Calculated properties

dried non-crystalline SiO2 featuring exposed, strained Si sites and free OH groups at an areal density of 1.4 nm⁻², reaction AsH3 → AsH2* + H* (opening one of the surface's Si-O bonds), surface cell area 1.45 nm²; r2SCAN+rVV10 (remark: one patch of a glass that a learned potential made; the slab has a lower form); length of the new As-O bond in the product 1.85 Å; length of the new H-Si bond in the product 1.46 Å